First-principles data

When an O atom (bonded to 3 In and 1 Ga; 3.68 Å from the defect) at an O vacancy (charge +2; the missing O was bonded to 2 In and 1 Ga; nearest metals In at 2.0 Å, In at 2.2 Å, Ga at 2.3 Å, In at 3.6 Å and Zn at 3.8 Å) in amorphous In-Ga-Zn-O (In:Ga:Zn = 10:1:1) is calculated with LAK on r2SCAN geometries (remark: such values missed their lab check; a learned potential made the glass; includes a lasting rearrangement of the glass), the ¹⁷O C_Q is 2.11 MHz.

We ran HSE06-D3(BJ)//r2SCAN+rVV10 with a ωB97M-V cluster correction on the etch step (*N)3Si(NH2) + HF(g) → (*N)3SiF + NH3(g) (HF replacing NH2) on a-Si3N4 surface model with 4.3 NH2 sites and 4.3 NH sites per nm² (at the Si that starts bonded to N at 1.72, N at 1.75, N at 1.77 and N at 1.77 Å, whose 1.72 Å bond breaks, 1.16 nm² cell) (remark: not checked against measurements; its edge-sharing tetrahedra may be unusually reactive; one patch of a glass that a learned potential made; one site of one small amorphous model; the surface is metastable, as it has a lower form) and found that its energy of the separated products relative to the separated reactants is -1.00 eV, its relative energy of the adsorbed product state (separated reactants = 0) is -1.38 eV and its desorption energy of the gas-phase product is 0.39 eV.

We ran r2SCAN+rVV10//rev-vdW-DF2 on dissociation of adsorbed SiBr3 into SiBr2* and Br* on Si-terminated t-MoSi2(112) (tetragonal) (remark: not checked against measurements) and found that its reaction energy E_rxn, non-interacting separate adsorbates is -0.46 eV.

We ran r2SCAN-D4//ωB97X-D3(BJ) on gaseous CN⁺ (triplet, cation of: cyano radical) (remark: the singlet is spin-contaminated, so the true gap is probably about twice this) and found that its S–T gap E_singlet − E_triplet (without ZPVE) is 0.27 eV.